First-principles data

When Sr substituting for Ca in Ca2NI [P63/mmc] (1 in 16) is calculated with HSE, the calculated largest E$_{g}$ near the Fermi energy is 3.380 eV and the calculated ε(lowest unoccupied) − ε(highest occupied) is 3.380 eV.